Calculated properties

At the r2SCAN+rVV10 level, trigonal TiNb2C3 [P-3m1] shows a net spin moment of 0.00 Bohr magnetons per atom. At the r2SCAN level, Ag4GeTe4 [P21/c] shows a net spin moment of 0.00 Bohr magnetons per atom.